At the r2SCAN ΔSCF on r2SCAN+rVV10 geometries level, an F atom (in C4F6; bonded to C; F-C 1.31 Å; one of 3 alike) of reacted hexafluorobutadiene (inserted into a surface Ge-Si bond) on Si₀.₅Ge₀.₅(100) passivated with OH on the Si end and H on the Ge end of every dimer, switching sides from one dimer to the next in the row (adsorbed at a surface density of 0.82 × 10¹⁴ per cm²) (remark: not checked against measurements; one random arrangement of the alloy; other products may be lower) shows an initial-state part of the F 1s shift (relative to F bonded to C in gaseous C4F6, a mean over 6 such atoms) of -0.13 eV. According to HSE06, a Ga vacancy near the interface of SiO₂ on the polar faces of GaN (6.0 Å inside GaN from its Ga-polar (0001) interface with SiO₂ (interface 1), bonded to 4 N) (remark: one site in one model; a metastable level; the defect moves or rebonds away from this site; this method missed its lab check; includes rebonding) has a vertical level above valence band of GaN (charge 0 to +1) of 0.37 eV, a relaxation energy after the vertical transition (charge 0 to +1) of 0.66 eV and a mass-weighted displacement ΔQ between the charge states (+1/0) of 11.0 amu^½ Å. At the ωB97M-V/C-PCM//B3LYP-D4 level, the aqueous Si(OH)₃-OSiH₃ + OH⁻ reaction (Si–O cleavage, SiO₂ cluster model) (explicit solvation by 6 further H2O, 1 mol dm⁻³ etchant, by an associative mechanism) (remark: this method missed its lab check) shows a Gibbs energy of the reactant complex relative to the separated reactants (25 °C) of -19.3 kJ/mol, a Gibbs energy of the first transition state relative to the separated reactants (Si-O forms and H transfer, 25 °C) of 36.9 kJ/mol, a Gibbs energy of the intermediate relative to the separated reactants (adduct, 25 °C) of 0.8 kJ/mol, a Gibbs energy of the second transition state relative to the separated reactants (Si-O breaks, 25 °C) of 27.4 kJ/mol and a Gibbs energy of the product complex relative to the separated reactants (25 °C) of -20.6 kJ/mol. At the RPBE//rev-vdW-DF2 level, the formation of 2 O* from surface-bound O₂ on the (0001) facet of Ru with CO already adsorbed at an areal density of 9.8 nm⁻² (surface cell area 1.02 nm²) (remark: not checked against measurements) shows a reaction energy (each species adsorbed separately) of -3.15 eV. At the rev-vdW-DF2 level, HCl adsorbed on a silicon-terminated NiSi₂(111) slab precovered with 9.5 chlorine atoms per nm² (surface cell area 1.15 nm²) (remark: the surface itself rearranges) shows a net Bader charge on the adsorbate of -0.01 e, a work function change on adsorption of 0.29 eV and a highest harmonic wavenumber of the adsorbate of 2733 cm-1. At the HSE06 level, Ni on La's site in hexagonal La2O3 [P-3m1] (charge 0, spin 3/2, about C3v symmetry) shows a net spin on all the La atoms of 0.02 electrons, a net spin on all the Ni atoms of 2.08 electrons and a net spin on all the O atoms of 0.90 electrons. According to DD-r2SCAN, the O vacancy adjacent to a substitutional Lu impurity at the Hf site in monoclinic hafnium oxide [P2₁/c] (O site with 3 Hf ligands, mean bond length 2.08 Å, net spin moment 0 μB when the charge is -1 and 1 μB when it is -2) (remark: the pair isn't bound at some charges; from an extrapolated curve; such values missed their lab check) has a relaxation energy (charge -2, from the geometry of charge -1) of 0.78 eV and a Huang Rhys factor (charge -2, from the geometry of charge -1) of 19. According to r2SCAN+rVV10, the band of the bend of OH bonded to Ga (the higher in wavenumber of 2 such; 2 modes per cell) at the reacting site after the step O-H* + MoO2Cl2 → O-MoO2Cl* + HCl on GaAs(110), with one OH on each top Ga and one H on each top As (1.4 nm² cell) (remark: the product may have lower forms) has a harmonic wavenumber of the band's lowest mode of 916 cm-1 and a harmonic wavenumber of the band's highest mode of 942 cm-1.